First-principles data

formula, symmetry, system, method, result
tetragonal Sr₃HfRuO₇, "I4mm, no. 107", -, MACE-MPA-0 (machine-learned potential), lowest optical phonon at the zone centre (negative if imaginary) 51.85 cm⁻¹
hexagonal Ba₃BPO₇, "P6₃mc, no. 186", -0.75% uniaxial strain along [0001], PBE, "energy relative to the unstrained cell 0.288 meV/atom; uniaxial stress, positive in tension -0.744 GPa"